First-principles data

r2SCAN+rVV10 shifted to the HSE06 gap gives K₂PbPuBr₈ (space group No. 10) a static refractive index n(0) of 1.96, an ion-clamped dielectric constant of 3.83, a 589 nm refractive index of 2.01, a birefringence in the long-wavelength limit of 0.139, a Δn(589 nm) of 0.230 and an absorption threshold for vertical transitions at α = 1 μm⁻¹ of 1.33 eV. r2SCAN+U shifted to the HSE06 gap gives Li4CrSiO6 (space group C2) a static refractive index n(0) of 1.96, an ion-clamped dielectric constant of 3.85, a 589 nm refractive index of 2.06, a birefringence in the long-wavelength limit of 0.189, a Δn(589 nm) of 0.275 and an absorption threshold for vertical transitions at α = 1 μm⁻¹ of 2.44 eV. r2SCAN shifted to the HSE06 gap+SOC gives BiAlO3 (space group R3m) a static refractive index n(0) of 2.26, an ion-clamped dielectric constant of 5.11, a 589 nm refractive index of 2.36, a birefringence in the long-wavelength limit of 0.069, a Δn(589 nm) of 0.097 and an Abbe number of 18. r2SCAN shifted to the HSE06 gap+SOC predicts that silver tetraiodomercurate(II) (space group No. 82) has a static refractive index n(0) of 2.28, an ion-clamped dielectric constant of 5.22, a 589 nm refractive index of 2.59, a birefringence in the long-wavelength limit of 0.007, a Δn(589 nm) of 0.025 and an absorption threshold for vertical transitions at α = 1 μm⁻¹ of 2.01 eV. r2SCAN shifted to the HSE06 gap predicts that Cs4EuMg3F12 (space group R-3m) has a static refractive index n(0) of 1.48, an ion-clamped dielectric constant of 2.20, a 589 nm refractive index of 1.49, a birefringence in the long-wavelength limit of 0.001, a Δn(589 nm) of 0.000 and an Abbe number of 60. r2SCAN shifted to the HSE06 gap gives BaDy₂PdO₅ (space group No. 127) a static refractive index n(0) of 2.15, an ion-clamped dielectric constant of 4.61, a 589 nm refractive index of 2.20, a birefringence in the long-wavelength limit of 0.084, a Δn(589 nm) of 0.101 and an Abbe number of 29. r2SCAN+U+rVV10 shifted to the HSE06 gap gives RbFe2AuBr8 (space group P-1) a static refractive index n(0) of 2.02, an ion-clamped dielectric constant of 4.08, a 589 nm refractive index of 2.23, a birefringence in the long-wavelength limit of 0.105, a Δn(589 nm) of 0.179 and an absorption threshold for vertical transitions at α = 1 μm⁻¹ of 2.35 eV. r2SCAN shifted to the HSE06 gap gives strontium magnesium tungstate (space group No. 12) a static refractive index n(0) of 2.04, an ion-clamped dielectric constant of 4.17, a 589 nm refractive index of 2.10, a birefringence in the long-wavelength limit of 0.008, a Δn(589 nm) of 0.008 and an Abbe number of 27. r2SCAN+rVV10 shifted to the HSE06 gap gives beta-Bi₅O₇I a static refractive index n(0) of 2.38, an ion-clamped dielectric constant of 5.65, a 589 nm refractive index of 2.49, a birefringence in the long-wavelength limit of 0.098, a Δn(589 nm) of 0.121 and an Abbe number of 17. r2SCAN+U+rVV10 shifted to the HSE06 gap predicts that RbNiScCl₆ (space group No. 149) has a static refractive index n(0) of 1.72, an ion-clamped dielectric constant of 2.95, a 589 nm refractive index of 1.75, a birefringence in the long-wavelength limit of 0.024, a Δn(589 nm) of 0.028 and an Abbe number of 32. r2SCAN shifted to the HSE06 gap predicts that Pb₄LaSb₃O₁₃ (space group No. 160) has a static refractive index n(0) of 2.18, an ion-clamped dielectric constant of 4.74, a 589 nm refractive index of 2.26, a birefringence in the long-wavelength limit of 0.008, a Δn(589 nm) of 0.004 and an Abbe number of 17. r2SCAN shifted to the HSE06 gap gives Cd₃Al₂Si₃O₁₂ garnet a static refractive index n(0) of 1.79, an ion-clamped dielectric constant of 3.19, a 589 nm refractive index of 1.81, an Abbe number of 61, an absorption threshold for vertical transitions at α = 1 μm⁻¹ of 5.79 eV and a calculated absorption onset relative to the band gap of 0.83 eV. As measured, Cd3Al2Si3O12 (Ia-3d) has a refractive index of 1.817 (at 589 nm).